According to r²SCAN+rVV10, Cd12Ge17B8O58 (P-4) has a cohesion energy of 5.11 eV/atom.
According to r2SCAN, BiAgP2S6 (P-1, triclinic) has a cohesion energy of 3.29 eV/atom.
According to r²SCAN+rVV10, phosphoric acid (P2_1/c, monoclinic) has a cohesion energy of 4.38 eV/atom. Measurements on it find a cohesive energy of 3243.3 kJ/mol (enthalpy of atomisation at 298 K).
At the r2SCAN level, pyrite-type RuS2 (Pa-3) shows a cohesion energy of 4.77 eV/atom. In the lab, RuS2 (Pa-3) shows a cohesive energy of 4.87 eV per atom (heats of formation).